First-principles data

Task: estimate the rev-vdW-DF2 result for the band of the rock of CH3 bonded to Si (mixed with the antisymmetric Si-C stretch of CH3 bonded to Si; the 2nd highest in wavenumber of 3 such; 2 modes per cell) at the reacting site before the step O-SiMe3* + ZrCp(NMe2)3 → O-Zr(C5H5)(NMe2)2* + SiMe3(NMe2) (earlier: SiMe3(NMe2) binds at O-H and loses NMe2 as HNMe2) on low-cristobalite SiO2(101) (single-silanol coverage: 4.9 nm⁻²) (A_cell = 1.6 nm²) (remark: not checked against measurements).
Answer: infrared intensity I⊥ (per cell, field perpendicular to the surface plane) 0.2 km/mol

Task: estimate the HSE06-D3(BJ) result for the band of the antisymmetric N-H stretch of weakly hydrogen-bonded NH2 bonded to Si (one mode per cell) at the reacting site after the step N-H* + RuCp2 → N-Ru(C5H5)* + CpH on β-Si3N4(0001) with 6.0 NH2/nm² and 6.0 NH/nm² (A_cell = 1.5 nm²) (remark: not checked against measurements; the product may have lower forms).
Answer: infrared intensity I⊥ (per cell, field perpendicular to the surface plane) 19 km/mol